Calculated properties

diamond cubic silicon, substitutional W impurity, charge 0, spin 1, about Td symmetry by HSE06 hybrid DFT -> net spin magnetization summed over all Si sites 0.36 electrons, net spin magnetization summed over all W sites 1.65 electrons